First-principles data

r2SCAN+D3(BJ)-ATM run on TiSnS2Se2 (Pm), sheet, 2 layers finished: cleaving energy = 0.27 J m⁻²
PBE run on ordered Ga0.2Al0.8P (100) surface (I-4, No. 82), 4.3 Å thick finished: EA = 5.04 eV